r²SCAN predicts that Pd4Cu5Au2 (C2/m, No. 12) has an interband ε2 (0.5 eV) of 37, an interband ε2 (0.75 eV) of 31, an interband ε2 (1 eV) of 30, an interband ε2 (1.25 eV) of 27, an interband ε2 (1.5 eV) of 23 and an interband ε2 (2 eV) of 16.